compound; system; method; remark; result
N_O point defect close to the interface of amorphous Al₂O₃ on amorphous InGa₃Zn₂O₈; 1.2 Å from interface 1 in a-Al₂O₃, coordinated by 2 Al and 1 Ga; hybrid DFT (HSE06); "one site in one model; includes a wider rearrangement of the stack; not converged with the cell's size; an unsure charge correction; this method missed its lab check"; "+5/+4 trap level above the valence band edge of amorphous InGa₃Zn₂O₈ 1.15 eV; depth of the (+5/+4) defect level below the conduction band edge of amorphous InGa₃Zn₂O₈ 1.72 eV; +5/+4 trap level above the valence band edge of amorphous Al₂O₃ 0.86 eV; depth of the (+5/+4) defect level below the conduction band edge of amorphous Al₂O₃ 4.57 eV; +4/+1 trap level above the valence band edge of amorphous InGa₃Zn₂O₈ 1.50 eV; depth of the (+4/+1) defect level below the conduction band edge of amorphous InGa₃Zn₂O₈ 1.36 eV"
Sn_Ga point defect close to the interface of amorphous HfO₂ on amorphous InGa₃Zn₂O₈; 1.2 Å into the a-InGa₃Zn₂O₈ from interface 1; TASK; "one site in one model; one charge is only metastable; includes a wider rearrangement of the stack; the same calculation in HSE06 missed its lab check"; +1/0 trap level above the valence band edge of amorphous InGa₃Zn₂O₈ 4.50 eV